DFT results

With HISS, we obtain for Pd-site Al (11-fold site) in Fe2P-type dipalladium silicide (x_Al = 2.78%) an average DOS within approximately ±0.4 eV of the Fermi level of 0.107 states/eV per atom.
Calculations on KNa2Ag3P2 in R-3m with HSE06 hybrid DFT yield a computed max. energy gap near EF of 1.191 eV and a computed occupied-unoccupied gap of 1.191 eV.
With r2SCAN meta-GGA, we obtain for the (11-20) surface of NbMoN in #156 (t_film = 7.7 Å) a WF of 3.75 eV.
Calculations on a neutral Co vacancy in CsCl-type CoFe (Fe-rich environment, 32 atoms per supercell) with PET-OMat-S (machine-learned potential) yield an E_form of 1.50 eV.
Calculations on the (11-20) surface of K2CuIrH6 in #164 (t_film = 8.4 Å) with GGA-PBEsol yield a surface formation energy of 0.36 J m-2.
With HSE06 hybrid DFT, we obtain for Zr-site Cu in 1T-zirconium(IV) telluride (1 out of 9) (remark: doubtful: it includes the strain energy of another functional's geometry) a substitution energy of 4.47 eV.
With HSE06 hybrid DFT, we obtain for P-site N in Cd3PCl3 in #6 (1 out of 4) a computed max. energy gap near EF of 2.091 eV and a computed occupied-unoccupied gap of 2.091 eV. Experiment gives undoped Cd3PCl3 (phase not stated) an optical gap of 2.7 eV (UV-visible absorption).
Calculations on Mn substituting for Co in CrIrCo2 in Cmcm (1 in 16) with GGA-PBEsol (remark: doubtful) yield an average DOS within approximately ±0.4 eV of the Fermi level of 1.073 states/eV per atom, a net spin magnetic moment per cell of 0.227 μ_B and a highest spin moment of any atom of 0.036 μ_B.
Calculations on the (11-20) surface of PdAu3Sn6 in #156 (t_film = 4.5 Å) with r2SCAN meta-GGA yield an average nearest-neighbor distance of 2.724 Å, a geometric slab thickness excluding atomic radii of 2.706 Å and a closest atom–atom distance of 2.676 Å.
Calculations on C-site B (site 1 of 3) in Ti4MoC5 in #166 (1 out of 20) with r2SCAN meta-GGA yield a cell parameter a of 3.061 Å, a c-axis length of 37.74 Å, an average nearest-neighbor distance at the 6-coordinate dopant site of 2.197 Å and an atomic volume change ΔΩ/Ω0 of 0.579 %.
Calculations on a neutral Ti vacancy in TiIr2Cu in P4/mmm (32-atom cell) with DFT-LDA yield an average DOS within approximately ±0.4 eV of the Fermi level of 0.845 states/eV per atom.
Calculations on neutral Cu at an interstitial site in ordered In0.75Ga0.25Te0.5Se0.5 in #6 (32-atom supercell, referenced to the pure elements) with r2SCAN+D3(BJ) (remark: doubtful) yield an E_form of 1.51 eV.
With r2SCAN meta-GGA, we obtain for Ca4ZnCu5Al2 in #38 an E_f of -0.21 eV/atom.
With EV93, we obtain for a neutral native B interstitial in RbMgBO3 in #198 (24-site supercell) a photon energy at which the absorption coefficient reaches 10 μm⁻¹ of 4.925 eV, a reflectance at 589 nm of 6.993 %, a RI at 589 nm of 1.719, a 589 nm extinction coefficient of 0.000, a RI at 193 nm of 1.807 and a 193 nm extinction coefficient of 0.203.
With GGA-PBEsol, we obtain for Ru-site Os in SrRu2O6 in #162 (1 out of 6) (remark: doubtful: the cells may be in different spin or electronic states, so their differences needn't come from the stated change) a substitution energy of -0.52 eV.
Calculations on Y5MoWS12 in #5 with PET-OMat-S (machine-learned potential) yield a bulk modulus B of 75 GPa.
With TASK, we obtain for Gd2Ti2O7 in Fd-3m a highest spin moment of any atom of 6.742 μ_B. Experiment gives it an ordered moment of 7 μB (pyrochlore, polycrystal, for Gd, 0.8 K, on the ordered three quarters of Gd spins, intermediate phase, 160Gd-enriched, polarised neutron diffraction).
Calculations on La4YAl3O12 in #2 with MACE-MPA-0 (machine-learned potential) yield an E_f of -3.44 eV/atom.
Calculations on Ni2Cu2Al3 in #107 with HSE06 hybrid DFT yield a computed bandgap energy of 0.00 eV.
Calculations on K2TeS3 in P21/c with HSE06 hybrid DFT yield a computed max. energy gap near EF of 3.351 eV and a computed occupied-unoccupied gap of 3.351 eV.
With BEEF-vdW, we obtain for the (10-10) surface of Ca3RhGa3Ge2 in #189 (t_film = 11.9 Å) a WF of 3.18 eV.
Calculations on PtPd8Sn2 in #71 with GGA-PBEsol yield a bulk modulus B of 171 GPa.
With SevenNet-l3i5 (machine-learned potential), we obtain for RhGeO4 in #65 a volume per atom of 10.4 Å^3/atom.
With SCAN+rVV10, we obtain for the (010) surface of InGa2PSb2 in #8 (t_film = 8.5 Å) a conduction band minimum below the vacuum level of 3.90 eV.
With r2SCAN meta-GGA, we obtain for a neutral Cd vacancy (site 1 of 2) in Mg3Cd3Zn2O8 in Amm2 (32-atom cell) (remark: doubtful: the moment doesn't fit the electron count, so bands are partly filled on this k-mesh) a net spin magnetic moment per cell of 1.658 μ_B and a highest spin moment of any atom of 0.221 μ_B.
Calculations on Sb substituting for Te (4-fold site) in Ti4SnTe8 in R-3m (1 in 16) with r2SCAN meta-GGA yield a cell parameter a of 7.699 Å, a c-axis length of 22.82 Å, an average nearest-neighbor distance at the 4-coordinate dopant site of 2.806 Å and an atomic volume change ΔΩ/Ω0 of -0.142 %.
With PBEsol+DMFT, we obtain for Ta3TiC4 in #139 a largest local d moment surviving at long times in the paramagnet of 0.000 μ_B, a max. d-shell μ_inst of 1.502 μ_B and a quasiparticle mass renormalization of 1.025.
With HSE06 hybrid DFT, we obtain for Nb12SeS3 in Fm-3 (remark: doubtful: it includes the strain energy of another functional's geometry) an excess enthalpy over a mechanical mixture of Pm-3n Nb3S and Pm-3n Nb3Se of 3.606 meV/atom.
Calculations on RuCoNi2Si8 in Fmmm with HSE06 hybrid DFT yield an average DOS within approximately ±0.4 eV of the Fermi level of 0.214 states/eV per atom.
With SCAN+rVV10, we obtain for the (100) surface of KAuTe2 in P4/mbm (8.0 Å film) a conduction band minimum below the vacuum level of 4.30 eV.
With r2SCAN meta-GGA, we obtain for Sc substituting for W in WP2 in C2/m (25% Sc) a cell parameter a of 8.677 Å, a b lattice parameter of 3.261 Å, a c-axis length of 7.506 Å, an average nearest-neighbor distance at the 11-coordinate dopant site of 2.780 Å and an atomic volume change ΔΩ/Ω0 of 5.027 %.
With HISS, we obtain for the (10-10) surface of La3NiSn in #194 (t_film = 6.4 Å) (remark: doubtful) an average DOS within approximately ±0.2 eV of the Fermi level of 0.903 states/eV per atom.